We ran r2SCAN+rVV10 on antiparallel bilayer PtSe2 sliding from AbC AcB to AbC BaC stacking (at -4% biaxial strain, sites lettered from the bottom, anions in capitals) (remark: not checked against measurements) and found that its FK-model line energy of a shear stacking boundary is 0.744 eV/nm, its tensile domain wall energy γDW from the Frenkel-Kontorova model is 1.298 eV/nm and its tensile domain-wall width w from the Frenkel-Kontorova (FK) model is 5.98 nm. We ran optB86b-vdW on an antiparallel bilayer of HfS2 sliding from AbC AcB to AbC BaC stacking (at -4% biaxial strain, sites lettered from the bottom, anions in capitals) (remark: not checked against measurements; sensitive to the choice of valence shells) and found that its FK-model line energy of a shear stacking boundary is 0.678 eV/nm, its tensile domain wall energy γDW from the Frenkel-Kontorova model is 1.101 eV/nm and its tensile domain-wall width w from the Frenkel-Kontorova (FK) model is 8.03 nm.